Computed values

NH2 on Si-terminated NbSi2(10-12) with 5.9 N atoms per nm² preadsorbed, lateral cell area: 1.53 nm² by rev-vdW-DF2 (remark: the surface itself rearranges; the layer has a lower arrangement that the search missed) -> nearest surface Si distance from adsorbate N 1.78 Å, nearest surface Nb distance from adsorbate N 2.38 Å, intramolecular N–H bond length of the adsorbed species 1.02 Å